Calculated properties

Q: What does LDA give for CdMgSeTe (R3m) (remark: without LO-TO splitting)?
A: The highest optical phonon frequency at Γ is 269 cm-1.

Task: estimate the rVV10 result for MnGeS4 (C2/m) (remark: without LO-TO splitting).
Answer: highest optical phonon frequency at Γ 341 cm-1

Q: What does PET-OMat-S (machine-learned potential) give for ordered Sr0.25Ca0.75Ni (P3m1) (remark: without LO-TO splitting)?
A: The highest optical phonon frequency at Γ is 273 cm-1.

Q: What does MACE-MPA-0 (machine-learned potential) give for Ti6Cd2C (Fm-3m) (remark: without LO-TO splitting)?
A: The highest optical phonon frequency at Γ is 456 cm-1.

Q: What does MACE-MPA-0 (machine-learned potential) give for LaZrNO2 (Pmma) (remark: without LO-TO splitting)?
A: The highest optical phonon frequency at Γ is 879 cm-1.

Q: What does MACE-MPA-0+D3(BJ) (machine-learned potential) give for C12H12S4 (P2_1/c) (at 2 GPa) (remark: without LO-TO splitting)?
A: The highest optical phonon frequency at Γ is 3020 cm-1.

Q: What does PET-OMAD-S (machine-learned potential) give for HfTaWN3 (P3m1) (remark: without LO-TO splitting)?
A: The highest optical phonon frequency at Γ is 608 cm-1.

Q: What does SevenNet-l3i5 (machine-learned potential) give for Ac2SeTeF2 (P-3m1) (remark: without LO-TO splitting)?
A: The highest optical phonon frequency at Γ is 198 cm-1.